Simulation summary

We ran rVV10 on Nb₃Se₅Te (Cm) and found that its density of states within about 0.2 eV of the Fermi level is 0.428 states/eV per atom.
When PSiSn₂Te₂ (P4̄m2) is calculated with r2SCAN+rVV10, the volume is 24.8 Å³ per atom.
We ran MEAM (force field) on Mn5Fe (Cmmm) and found that its volume is 12.4 Å³ per atom.
We ran DFT-PBEsol on Cs₄IrS₄ (C2/m) (remark: not the ground state) and found that its lattice constant a is 11.13 Å, its lattice constant b is 7.853 Å, its lattice constant c is 7.187 Å, its density is 4.591 g/cm³, its mean distance to the nearest neighbour is 2.792 Å and its β of the conventional cell is 101.1 °.
When C₂GaGeTa₄ (P6̄m2) is calculated with DFT-PBEsol, the density of states within about 0.2 eV of the Fermi level is 0.368 states/eV per atom.
We ran WC on Lu₂SSe₂ (Immm) and found that its computed smallest direct gap is 1.208 eV.
When IrPb (Cmcm) is calculated with SOGGA, the density of states within about 0.4 eV of the Fermi level is 0.605 states/eV per atom.
We ran DFT-HSE06 on Mn₅Sc₄W (P4/mmm) (spin-polarized, FM) and found that its density of states within about 0.4 eV of the Fermi level is 0.461 states/eV per atom, its spin polarisation near the Fermi level is -18.50 % and its largest spin moment on one atom is 3.870 μB.
We ran r2SCAN-L on CuNi₆W (P4/mmm) and found that its computed band gap is 0.00 eV.
We ran PET-OMat-S (machine-learned potential) on MnSO4 (Cmcm) (remark: without LO-TO splitting) and found that its highest zone-center phonon is 1163 cm⁻¹.
When TaCo (P4/nmm) is calculated with RPA@PBEsol (remark: doubtful: it includes the strain energy of another functional's geometry), the formation energy is -0.01 eV per atom.
When O₆S₂Zr (P3̄m1) is calculated with DD-RSH-CAM, the computed band gap is 6.68 eV.
We ran DFT-r2SCAN on Ni₅Ti₂ (R3̄m) and found that its magnetic moment is 0.34 μB per atom.
When Al₂GeSn₅Ti₄ (Cm) is calculated with PET-OMat-S (machine-learned potential), the shear modulus (Hill average) is 48.59 GPa, the Young's modulus (Hill average) is 123.0 GPa, the Poisson's ratio (Hill average) is 0.266, the longitudinal speed of sound in a polycrystal is 4.851 km/s, the transverse speed of sound in a polycrystal is 2.741 km/s and the elastic Debye temperature is 337.2 K.
When Nb₂RuTi₃ (P6₃/mmc) is calculated with DFT-HSE06, the elastic constant C33 is 299.1 GPa, the elastic constant C44 is 69.52 GPa, the Poisson's ratio (Hill average) is 0.304, the longitudinal speed of sound in a polycrystal is 6.227 km/s, the transverse speed of sound in a polycrystal is 3.301 km/s and the elastic Debye temperature is 430.8 K.
We ran AM05 on HfNbS₈Zr₂ (I4/mmm) and found that its density of states within about 0.4 eV of the Fermi level is 0.573 states/eV per atom.
We ran r2SCANh on HgMg₂S₄Zn (R3m) and found that its computed band gap is 2.17 eV.
We ran DFT-PBEsol on FePd₈ (I4/mmm) (antiferromagnetic order between adjacent (101) planes) and found that its density of states within about 0.4 eV of the Fermi level is 1.209 states/eV per atom, its largest spin moment on one atom is 3.307 μB and its energy relative to the ferromagnetic start is 112.9 meV per Fe atom.
We ran DFT-r2SCAN on CoCuIn (I4mm) and found that its density of states within about 0.2 eV of the Fermi level is 0.516 states/eV per atom and its mean Fermi velocity is 3.729 10⁵ m/s.
When tetragonal calcium titanium oxide (applied [100]–[001] shear of +1.5%) is calculated with PET-MAD-S 1.6 (machine-learned potential), the energy relative to the unstrained cell is -3.575 meV/atom and the shear stress is 1.156 GPa.
When CuIn₂Ni₂ (P3̄m1) is calculated with DFT-r2SCAN, the density of states within about 0.2 eV of the Fermi level is 0.560 states/eV per atom.
When CO₂ (carbon dioxide) (P4₂/mnm) (under an applied pressure of 4 GPa) is calculated with DSH (remark: doubtful: the result may have an error that comes from the set-up or the analysis), the median energy of the optical transitions is 16.07 eV.
When As₂Ba₂Hg (Cmc2₁) (-1.6% biaxial strain parallel to (001)) is calculated with DFT-HSE06, the computed smallest direct gap is 0.641 eV.
We ran DFT-HSE06 on InAl4PSb4 (I-4) (at 1 GPa) and found that its computed smallest direct gap is 2.092 eV, its shear modulus (Hill average) is 33.61 GPa, its Young's modulus (Hill average) is 85.77 GPa, its elastic constant C11 is 101.9 GPa, its elastic constant C12 is 41.40 GPa and its elastic constant C13 is 48.10 GPa.